{"formula": "L12 TiIr3", "sg": "Pm-3m", "xc": "GGA-PBEsol", "formation energy from the elements [eV atom⁻¹]": -0.73}
{"formula": "Cu2C2N2SeS", "sg": "P3m1", "case": "periodic 1/1 multilayer", "xc": "HSE", "formation energy from the elements [eV atom⁻¹]": 0.14}
{"formula": "Ba6S5", "sg": "C2/m", "xc": "GGA-PBEsol", "formation energy from the elements [eV atom⁻¹]": -1.92}
{"formula": "Cu2SnSTe2", "sg": "Imm2", "xc": "GGA-PBEsol", "formation energy from the elements [eV atom⁻¹]": -0.17}
{"formula": "GaInSeS", "sg": "P3m1", "xc": "TPSS", "remark": "doubtful: it includes the strain energy of another functional's geometry", "formation energy from the elements [eV atom⁻¹]": -0.54}
{"formula": "MnCoSi", "sg": "Pnma", "xc": "HSE", "remark": "doubtful: it includes the strain energy of another functional's geometry", "formation energy from the elements [eV atom⁻¹]": -0.29}
{"formula": "SrAuSn2", "sg": "Cmcm", "xc": "N12", "formation energy from the elements [eV atom⁻¹]": -0.48}
{"formula": "LaPdGa2Si", "sg": "Imm2", "xc": "SCAN", "remark": "doubtful: it includes the strain energy of another functional's geometry", "formation energy from the elements [eV atom⁻¹]": -0.80}